Simulation summary

Crystal	Symmetry	Case	Theory	Remark	Result
cubic Al16 Rh7 Ti6	Fm-3m, cubic	Cd_Al center (9-fold site), 1 of 16 replaced	MS1	-	DOS near EF (about ±0.4 eV) 0.583 states/eV per atom
SnTaO3	C2	(100) surface, 7.7 Å film	HSE12	-	calculated electronic band gap 1.15 eV
TiTa2Ge3Si3	C2	-	GGA-PBEsol	-	volume 14.9 Å³ per atom
hexagonal Cr1 Ir6 V1	P-6m2, hexagonal	neutral vanadium-on-iridium antisite (site 1 of 2), 24-atom simulation cell, with respect to the elemental phases	optB86b-vdW	doubtful: it includes the strain energy of another functional's geometry	defect formation enthalpy ΔHf -0.29 eV
tetragonal Mg2 Sc3 Zr1	P4/mmm, tetragonal	-	r²SCAN	-	volume 23.7 Å³ per atom
orthorhombic Cu2 Ge1 S2 Se2 Zn1	Pmn21, orthorhombic	-	SevenNet-l3i5 (machine-learned potential)	-	ΔEf -0.41 eV atom⁻¹
hexagonal As1 C2 Sb1 Ta4	P-6m2, hexagonal	(11-20) surface plane, 8.3 Å thick film	HSE	-	DOS near EF (about ±0.2 eV) 0.405 states/eV per atom
reidite (ZrSiO4)	I41/a	As substituting for O, 1 in 16	AM05	-	net μ_spin per cell 1 Bohr magnetons; maximum spin magnetic moment on a single atom 0.305 Bohr magnetons
hexagonal B3 Ru7	P63mc, hexagonal	Pt_Ru center (site 1 of 3), 1 of 28 replaced	HSE	-	substitution energy 0.23 eV
tetragonal Ir4 Mn1 Si3 Y2	P-4m2, tetragonal	V_Ir⁰ center (site 1 of 3), 30-atom simulation cell, with respect to the elemental phases	BEEF-vdW	not the ground state; doubtful: it includes the strain energy of another functional's geometry	defect formation enthalpy ΔHf 2.67 eV
Hf3ZrO	R-3m	Ti substituting for Zr, 1 in 7	GGA-PBEsol	-	DOS near EF (about ±0.4 eV) 0.756 states/eV per atom
orthorhombic Hg2 Mg1 Te3	Imm2, orthorhombic	(010) surface plane, 13.8 Å thick film	HSEsol	-	calculated electronic band gap 1.48 eV
orthorhombic Ga2 Sn1 Sr1 Zn1	Imm2, orthorhombic	-	OFR2	-	DOS near EF (about ±0.4 eV) 0.235 states/eV per atom
monoclinic Ba2 Ca1 Se4 Sn1	P2/m, monoclinic	-	HSE	-	calculated largest Eg near the Fermi energy 2.223 eV; calculated HOMO-LUMO energy gap ΔEHL 2.223 eV
vysotskite (PdS)	P42/m, tetragonal	Cl_S center, 1 of 16 replaced	GGA-PBEsol	-	substitution energy 0.53 eV
TiCuAl	P-6m2	(11-20) surface, 6.3 Å film	HSEsol	-	DOS near EF (about ±0.2 eV) 0.528 states/eV per atom
LiNbO3-type ZnTiO3	R3c	Re substituting for Ti, 1 in 8	vdW-DF2	doubtful: differences from other cells or methods may come from unequal k-meshes, smearings or other settings	maximum spin magnetic moment on a single atom 2.153 Bohr magnetons
LaNiSiN	P4/nmm	P substituting for N, 1 in 8	r²SCAN	-	DOS near EF (about ±0.4 eV) 0.456 states/eV per atom
tetragonal Ge1 In2 S1	I-42d, tetragonal	-	r²SCAN	-	average electron effective mass 0.03 m₀
tetragonal Ni6 Sn1 Te2	I4mm, tetragonal	(100) surface plane, 5.6 Å thick film	optB88-vdW	-	DOS near EF (about ±0.2 eV) 0.865 states/eV per atom
monoclinic Pb4 S3 Se1	P21/m, monoclinic	(010) surface plane, 4.2 Å thick film	GGA-PBEsol	-	surface energy σ 0.26 J/m^2
tetragonal Al1 Fe1 O4	I41md, tetragonal	(110) surface plane, 8.7 Å thick film	HSE	not the ground state	valence band maximum below the vacuum level 8.62 eV
α-NiMoO4	C2/m, monoclinic	Sb_Ni center (site 2 of 2), 1 of 4 replaced	TASK	-	net μ_spin per cell 4.989 Bohr magnetons; maximum spin magnetic moment on a single atom 1.701 Bohr magnetons
orthorhombic Cr1 Si2	Fddd, orthorhombic	V_Cr⁰ center, 36-atom simulation cell, Si-rich chemical potentials	r²SCAN	-	defect formation enthalpy ΔHf 2.19 eV
trigonal Ga2 Ge2 La1	P-3m1, trigonal	-	PET-OMat-S (machine-learned potential)	-	volume 23.4 Å³ per atom
CaCoSb2	-	(101) film, about 8 Å thick (on the ordered crystal's own axes), with Sn for the outermost Sb	LDA	-	DOS near EF (about ±0.2 eV) 0.634 states/eV per atom
tetragonal Co3 Ti2 Y1	P4/mmm, tetragonal	(110) surface plane, 6.3 Å thick film	r²SCAN	-	surface energy σ 1.75 J/m^2
cubic Au1 Co4 Ti1	F-43m, cubic	-	r²SCAN	doubtful	DOS near EF (about ±0.4 eV) 0.990 states/eV per atom; DOS spin polarization near EF -53.80 %; maximum spin magnetic moment on a single atom 1.785 Bohr magnetons
trigonal Ag3 La1 Sb2	P-3m1, trigonal	(10-10) surface plane, 16.0 Å thick film	r²SCAN	doubtful	work function φ 4.23 eV
monoclinic Co8 Ni2 Pt1	C2/m, monoclinic	-	r²SCAN	-	volume 11.2 Å³ per atom
orthorhombic Br7 Cs1 Lu2	Cmmm, orthorhombic	-	LAK	doubtful: it includes the strain energy of another functional's geometry	ΔEf -2.18 eV atom⁻¹
AlB2-type MgB2	-	Mo_Mg center, 1 of 8 replaced	LDA	doubtful: it includes the strain energy of another functional's geometry	substitution energy -0.88 eV